* ordered Al₀.₂₅Ga₀.₇₅As₀.₅Sb₀.₅ (P1), P1 ordering, 46% unlike pairs: PET-OMat-S (machine-learned potential) formation energy -0.2 eV per atom
* Hf₆BSn₂ (P6̄2m): DFT (PBE) density 12.10 g/cm³, mean distance to the nearest neighbour 2.758 Å, lattice constant a 7.585 Å, lattice constant c 3.635 Å, mean distance from the Hf site to its first shell of neighbours 2.946 Å